Within vdW-DF-cx, Ni at the vanadium position (Ni_{V}) in tetragonal scheelite BiVO4 (1 in 4) (remark: doubtful: it includes the strain energy of another functional's geometry) is found to have a substitution energy of 9.06 eV. Within PBEsol+D3(BJ), In at the Al position (InAl) in Ga3AlNP3 (Pmm2) (1 in 4) (remark: doubtful: it includes the strain energy of another functional's geometry) is found to have a substitution energy of 0.97 eV. Within r²SCAN+D3(BJ), O at the N position (ON) in Nb5C4N (R-3m) (1 in 4) (remark: doubtful: it includes the strain energy of another functional's geometry) is found to have a substitution energy of -1.70 eV. Within r2SCAN, Bi at the Cd position (BiCd) (site 5 of 6) in MgCd6Se3Te4 (R3m) (1 in 18) is found to have a substitution energy of 1.94 eV. Within HSE06, Bi at the Sb position (BiSb) in YZrSb (I4/mmm) (1 in 10) (remark: doubtful: it includes the strain energy of another functional's geometry) is found to have a substitution energy of 0.76 eV. Within HSE06, Hf at the Zr position (HfZr) in ZrNbSi2As2 (P4mm) (1 in 4) is found to have a substitution energy of 0.26 eV. Within PBEsol, La substituting for K in rhombohedral KNbO3 (R3m) (1 in 7) is found to have a substitution energy of -3.47 eV. Sn at the P position (SnP) (next to 3 Al and 1 Ga) in Ga5Al3N6P2 (Cm) (1 in 4) was studied in r2SCAN, where its substitution energy equals 4.67 eV. Within r2SCAN, Ga at the Sn position (GaSn) in Ba3TiSn2O9 (P-3m1) (1 in 4) is found to have a substitution energy of 1.64 eV. Within HSE06, Ba at the Sr position (BaSr) in SrZn2Al6 (P4/mmm) (1 in 4) (remark: doubtful: it includes the strain energy of another functional's geometry) is found to have a substitution energy of 0.25 eV. Cd at the In position (CdIn) in Mg6PtIn2 (P31m) (1 in 12) was studied in HSE06, where its substitution energy equals 0.16 eV. Ta at the Hf position (TaHf) (site 1 of 2) in Hf2TiNbSi8 (Pm) (1 in 4) was studied in r2SCAN, where its substitution energy equals 0.92 eV. Zr at the Bi position (ZrBi) in CaBi2O4 (C2/m) (1 in 8) was studied in vdW-DF2 (remark: doubtful: it includes the strain energy of another functional's geometry), where its substitution energy equals -5.50 eV. Within PBEsol, Au substituting for Cu (4-fold site) in Ca2Cu3NiAs4 (P-4m2) (1 in 12) is found to have a substitution energy of 0.42 eV. S substituting for O (site 2 of 3) in Pb3Hf2SnO9 (P3m1) (1 in 18) was studied in PBEsol, where its substitution energy equals 2.93 eV. Sn at the Al position (SnAl) (11-fold site) in epsilon-Fe5Al8 (1 in 16) was studied in SCAN+rVV10 (remark: doubtful: it includes the strain energy of another functional's geometry), where its substitution energy equals 1.55 eV. Within LDA, Ga at the Al position (GaAl) (site 4 of 4) in Mo3Al8 (C2/m) (1 in 24) (remark: doubtful: it includes the strain energy of another functional's geometry) is found to have a substitution energy of 0.15 eV. Ta at the vanadium position (Ta_{V}) (site 2 of 4) in ZrNb3V8 (P3m1) (1 in 24) was studied in r2SCAN, where its substitution energy equals 0.17 eV. Er at the Al position (ErAl) (4-fold site) in theta-Al2O3 (C2/m) (1 in 24) was studied in PET-OMat-S (machine-learned potential), where its substitution energy equals 0.61 eV. Pt at the Ag position (PtAg) (site 3 of 4) in Pd3Ag7 (P-1) (1 in 21) was studied in r2SCAN, where its substitution energy equals 0.06 eV. Within r2SCAN, Se substituting for O (site 5 of 5) in Y2Si2O7 (P21/m) (1 in 28) (remark: doubtful: the cell isn't fully relaxed) is found to have a substitution energy of 4.94 eV. S at the P position (SP) in BaYP2O8 (P-3m1) (1 in 6) was studied in HSE06, where its substitution energy equals 0.22 eV. Mn at the In position (MnIn) (site 1 of 2) in ε-InSe (P-6m2) (1 in 16) was studied in rVV10, where its substitution energy equals 1.03 eV. Within LDA, As at the Zn position (AsZn) in Ag2ZnSiO4 (Pc) (1 in 4) (remark: doubtful: it includes the strain energy of another functional's geometry) is found to have a substitution energy of 2.44 eV.